Simulation summary

1. Ni1 Rh1 Zn4 (space group I4/mmm, No. 139): r2SCAN+rVV10 ρλ figure of merit for c-axis transport 17.07 10⁻¹⁶ Ω m²